ordered W₀.₁₂₅Mo₀.₈₇₅ (Fm3̄m)
functional: r²SCAN
average DOS within approximately ±0.2 eV of the Fermi level: 1.226 states/eV per atom

La₄InSbSe₂ (P2/m)
functional: r²SCAN
average DOS within approximately ±0.2 eV of the Fermi level: 0.382 states/eV per atom
Voigt–Reuss–Hill shear modulus: 28.96 GPa
Young's modulus (Voigt–Reuss–Hill average): 74.21 GPa
Voigt-Reuss-Hill Poisson ratio ν_VRH: 0.281
longitudinal acoustic velocity (polycrystalline average): 3.934 km/s
transverse acoustic velocity v_T in polycrystalline form: 2.170 km/s

Mn₂SbBi (R3̄m)
functional: LDA
average DOS within approximately ±0.2 eV of the Fermi level: 0.602 states/eV per atom
average Fermi velocity: 5.257 10⁵ m/s
spin polarization ratio near the Fermi energy: -9.26 %
largest atomic spin magnetic moment: 3.787 μ_B

CaSc₂Pt₃ intermetallic (P4/mmm), [001] axis strained uniaxially by +3%
functional: r²SCAN
average DOS within approximately ±0.2 eV of the Fermi level: 0.506 states/eV per atom
energy relative to the unstrained structure: 4.622 meV/atom
uniaxial stress (tension positive): 2.994 GPa

B19 TiPt (Pmma), [010] axis strained uniaxially by +1.5%
functional: WC
average DOS within approximately ±0.2 eV of the Fermi level: 1.095 states/eV per atom
average Fermi velocity: 3.025 10⁵ m/s
uniaxial stress (tension positive): 4.301 GPa

IrCu₄Ag intermetallic (P3m1), [112̄0] axis strained uniaxially by +3%
functional: PBEsol
remark: doubtful: the average over energy may be far from the value at the Fermi level itself, and can even change the other way
average DOS within approximately ±0.2 eV of the Fermi level: 0.539 states/eV per atom

LuNiPb intermetallic (P6₃mc), under 2 GPa
functional: TM
average DOS within approximately ±0.2 eV of the Fermi level: 0.718 states/eV per atom

VRu2WN4 (P3m1)
functional: PBEsol
average DOS within approximately ±0.2 eV of the Fermi level: 0.695 states/eV per atom

Ge₃Si₄C₃ (R3m)
functional: SCAN+rVV10
remark: doubtful
average DOS within approximately ±0.2 eV of the Fermi level: 0.126 states/eV per atom

WO₂ (tungsten dioxide) (C2/c)
functional: revTPSS
average DOS within approximately ±0.2 eV of the Fermi level: 0.339 states/eV per atom

MnFe₃Co₃Pt intermetallic (P4mm), (001)-plane biaxial strain: -1%
functional: LDA
remark: not the ground state; doubtful
average DOS within approximately ±0.2 eV of the Fermi level: 1.162 states/eV per atom
spin polarization ratio near the Fermi energy: 23.19 %
largest atomic spin magnetic moment: 2.297 μ_B
magnetocrystalline anisotropy energy (MAE, easy axis positive): 0.283 meV/atom
volumetric magnetocrystalline anisotropy K_mc (positive for easy axis, negative for easy plane): 4.319 MJ/m³
μ_orb of the most magnetic element: 0.084 μ_B

Fe₂WCSn (P4/mmm), (001)-plane biaxial strain: +1%
functional: mBEEF
average DOS within approximately ±0.2 eV of the Fermi level: 0.561 states/eV per atom
spin polarization ratio near the Fermi energy: -63.80 %
largest atomic spin magnetic moment: 2.199 μ_B

Hf₂VIn intermetallic (P4/mmm), (001)-plane biaxial strain: -0.5%
functional: r2SCAN+rVV10
average DOS within approximately ±0.2 eV of the Fermi level: 0.959 states/eV per atom
average Fermi velocity: 3.078 10⁵ m/s
energy relative to the unstrained structure: 0.398 meV/atom
average in-plane stress (tensile positive): -0.686 GPa

MnFePtNi intermetallic (Pmmm)
functional: AM05
average DOS within approximately ±0.2 eV of the Fermi level: 1.266 states/eV per atom
spin polarization ratio near the Fermi energy: 25.23 %
largest atomic spin magnetic moment: 2.630 μ_B

BaZn₂Bi₂ intermetallic (I4/mmm), [110] axis strained uniaxially by +1%
functional: revTPSS
average DOS within approximately ±0.2 eV of the Fermi level: 0.257 states/eV per atom

CuAl (Pm-3m)
functional: N12
average DOS within approximately ±0.2 eV of the Fermi level: 0.326 states/eV per atom
average Fermi velocity: 7.850 10⁵ m/s
energy per atom referenced to the Cmcm structure: 23.27 meV/atom

lanthanum palladium silicide (LaPdSi₂) (Cmcm), (001)-plane biaxial strain: +1.5%
functional: r2SCAN+SOC
average DOS within approximately ±0.2 eV of the Fermi level: 0.386 states/eV per atom

manganese ruthenium gold antimonide (Mn₂RuAuSb₂) (P4̄m2)
functional: PBEsol+SOC
average DOS within approximately ±0.2 eV of the Fermi level: 0.495 states/eV per atom
largest atomic spin magnetic moment: 3.565 μ_B
maximum on-site orbital magnetic moment (absolute value): 0.065 μ_B

AgCu intermetallic (P4/mmm)
functional: PBEsol
average DOS within approximately ±0.2 eV of the Fermi level: 0.287 states/eV per atom
average Fermi velocity: 10.01 10⁵ m/s

platinum indium germanide (Pt₄In₃Ge) (I4/mmm)
functional: rev-vdW-DF2
average DOS within approximately ±0.2 eV of the Fermi level: 0.382 states/eV per atom

YCo2Si2 (I4/mmm), at 10 GPa
functional: HSE06
average DOS within approximately ±0.2 eV of the Fermi level: 0.220 states/eV per atom

Ni₃Cu₂Al intermetallic (C2/m)
functional: TASK
average DOS within approximately ±0.2 eV of the Fermi level: 0.411 states/eV per atom

TiIr intermetallic (Pm3̄m)
functional: v2-sregTM
average DOS within approximately ±0.2 eV of the Fermi level: 1.727 states/eV per atom

lanthanum ruthenium carbide (LaRuC₂) (Amm2)
functional: MS1
average DOS within approximately ±0.2 eV of the Fermi level: 0.420 states/eV per atom
average Fermi velocity: 3.789 10⁵ m/s

AlB₄Sb₃As₂ (R3m)
functional: SCAN+rVV10
average DOS within approximately ±0.2 eV of the Fermi level: 0.178 states/eV per atom

Mo₃Rh₂Cu₃ intermetallic (R32)
functional: vdW-DF2
average DOS within approximately ±0.2 eV of the Fermi level: 0.768 states/eV per atom

FeNi₄Zn₃ intermetallic (P4/mmm), (001) plane strained biaxially by +2%, remaining dimensions unchanged
functional: r²SCAN
average DOS within approximately ±0.2 eV of the Fermi level: 0.491 states/eV per atom
spin polarization ratio near the Fermi energy: -36.94 %
largest atomic spin magnetic moment: 3.113 μ_B

hafnium gallium carbide (Hf₂GaC) (R3m)
functional: SCAN+rVV10
remark: doubtful: the average over energy may be far from the value at the Fermi level itself, and can even change the other way
average DOS within approximately ±0.2 eV of the Fermi level: 0.245 states/eV per atom

rutile vanadium dioxide, under +0.75% shear between [110] and [001]
functional: r²SCAN
average DOS within approximately ±0.2 eV of the Fermi level: 0.458 states/eV per atom
spin polarization ratio near the Fermi energy: 100 %
largest atomic spin magnetic moment: 1.118 μ_B
energy relative to the unstrained structure: 0.222 meV/atom
shear stress σ_s: 0.976 GPa

PtPdSi2 (Fm-3m)
functional: HSE06
average DOS within approximately ±0.2 eV of the Fermi level: 0.239 states/eV per atom
average Fermi velocity: 11.63 10⁵ m/s

ZrRh₄Ga₃ intermetallic (R3̄m), (0001)-plane biaxial strain: +2%
functional: PBEsol
average DOS within approximately ±0.2 eV of the Fermi level: 0.604 states/eV per atom
energy relative to the unstrained structure: 10.47 meV/atom
average in-plane stress (tensile positive): 6.022 GPa

Y₈ON (C2), (010)-plane biaxial strain: -1.5%
functional: PBEsol
average DOS within approximately ±0.2 eV of the Fermi level: 1.162 states/eV per atom
energy relative to the unstrained structure: 2.382 meV/atom
average in-plane stress (tensile positive): -0.957 GPa